- BaLuAgSe3 (barium lutetium silver selenide) [No. 63]: r2SCAN+rVV10 electron mass (along a) 0.35 m_e, electron mass (along b) 0.96 m_e, electron mass (along c) 1.0 m_e
- K3Bi2PaO9 (potassium bismuth protactinium oxide) [No. 164]: r2SCAN meta-GGA electron mass (in the ab plane) 0.19 m_e, electron mass (along c) 0.90 m_e
- C3H8N2O6Zn [No. 19]: r2SCAN+rVV10 electron mass (along a) 2.3 m_e, electron mass (along b) 19 m_e
- RbLu2CuSeS3 [No. 63]: r2SCAN meta-GGA electron mass (along a) 0.29 m_e, electron mass (along b) 1.2 m_e, electron mass (along c) 3.1 m_e
- Cs2NaMnF6 (cesium sodium manganese fluoride) [No. 12]: r2SCAN+U electron mass (along b) 7.3 m_e
- CsBaCrCl6 (cesium barium chromium chloride) [No. 149]: r2SCAN+U+rVV10 electron mass (in the ab plane) 21 m_e, electron mass (along c) 10 m_e
- C13H8ClF2NO [P-1]: r2SCAN+rVV10 electron mass (along c) 1.4 m_e, electron mass (at 17° from the normal to the ac plane) 15 m_e, electron mass (at 18° from a) 31 m_e
- K3Li2Ba3Al4O2(BO3)6F [No. 190]: r2SCAN meta-GGA electron mass (in the ab plane) 0.57 m_e, electron mass (along c) 0.46 m_e